Computed values

[rev-vdW-DF2] bare ZrN(100), ordered monolayer of the amine C8H19N (R-NH2 → RNH2*, R = octyl), 3.82 molecules per nm², 2 per cell (remark: this kind of calculation missed its lab check): adlayer thickness from the outermost atom of the uncoated surface to that of the adsorbates, disregarding hydrogen = 8.9 Å
[rev-vdW-DF2] clean α-Al2O3(0001) surface, ordered monolayer of the phosphonic acid C6H2F5O3P (R-PO(OH)2 → RPO3H* + H*, R = pentafluorophenyl, H* on a surface anion), packing density 3.41 molecules/nm², 2 per supercell (remark: this kind of calculation missed its lab check; protons moved, so the layer isn't quite the equation's product; includes a rearrangement of the surface): adlayer thickness from the outermost atom of the uncoated surface to that of the adsorbates, disregarding hydrogen = 8.5 Å
[rev-vdW-DF2] pristine Pt(111), ordered monolayer of the phosphonic acid C8H19O3P (R-PO(OH)2 → RPO3* + H2, R = octyl), packing density 5 molecules/nm², 1 per supercell (remark: this kind of calculation missed its lab check): adlayer thickness from the outermost atom of the uncoated surface to that of the adsorbates, disregarding hydrogen = 11.5 Å